We ran DFT (PBEsol) on a two-dimensional structure of HfSe$_2$ and found that its ionization energy is 5.60 eV. We ran DFT (PBE) on the (100) facet of CaTa$_2$O$_6$ in No. 136 (film 4.9 angstroms in thickness) and found that its ionization energy is 7.73 eV.